We ran DFT-r2SCAN on LiLuNiSn in F-43m and found that its electron density-of-states effective mass is 4.2 m_0, its effective density of states at the conduction band edge at room temperature is 2.1e+20 cm^-3, its energy difference between the first and second conduction bands is 1.18 eV, its hole mass is 0.30 m_0, its m*_DOS,h is 1.7 m_0 and its Nv at room temperature is 5.4e+19 cm^-3.
When Ruddlesden-Popper Co3Nd4O10 in #14 is calculated with r²SCAN+U, the formation energy from the elements is -2.7 eV atom⁻¹.
When KThP3O10 in P212121 is calculated with DFT-r2SCAN, the average K Bader charge is 0.91 e, the average Th Bader charge is 3.01 e, the average P Bader charge is 3.88 e and the average O Bader charge is -1.56 e.
When MgPt3(SO4)6 in R3 is calculated with DFT-r2SCAN, the modulus of elasticity in shear is 30.8 GPa, the elastic modulus is 76.9 GPa, the Poisson ratio (ν) is 0.25, the D_calc is 4.49 g cm⁻³, the K is 50.6 GPa and the universal anisotropy is 0.38.
We ran DFT-r2SCAN on Cu2BiGdO2S2 in #99 and found that its magnetic moment per atom is 0.0 Bohr magnetons per atom.
We ran DFT-HSE06 on VAlY2O6 in #14 and found that its calculated smallest direct gap is 3.10 eV.
When MgZrRh in Pnma is calculated with DFT-r2SCAN, the CIE L* is 76, the a* value is -1, the CIE 1976 b* coordinate is 2 and the C* (CIELAB color) is 3.
When V2BiYO8 in #119 is calculated with r²SCAN shifted to the HSE06 gap + SOC, the RI (long-wavelength limit) is 2.19, the high-frequency dielectric constant ε∞ is 4.78, the refractive index at a wavelength of 589 nm is 2.27, the long-wavelength birefringence is 0.203, the birefringence at a wavelength of 589 nm is 0.229 and the V-number is 20.
We ran DFT-r2SCAN on Bi2Ga2Zn in #127 and found that its bare conduction-electron plasma energy Ep is 7.24 eV, its energy of the lowest plasmon mode is 13.70 eV, its −ε1/ε2 at 633 nm is 2.0, its absorptance averaged over the solar spectrum in the opaque limit is 15 %, its daylight transmission at 10 nm thickness is 19 % and its spectral extent of optical hyperbolicity is 0.00 eV.
When ZnPdZr in #194 is calculated with DFT-r2SCAN, the ⟨V_Bader⟩(Zr) is 14.6 Å^3, the ⟨V_Bader⟩(Pd) is 20.7 Å^3 and the ⟨V_Bader⟩(Zn) is 14.6 Å^3.
We ran DFT-r2SCAN on SnGa5Mg7 in #44 and found that its formation energy from the elements is 0.0 eV atom⁻¹.
When InNa5Cl6 in #12 is calculated with r²SCAN + SOC, the r2SCAN band gap with spin-orbit coupling is 3.73 eV.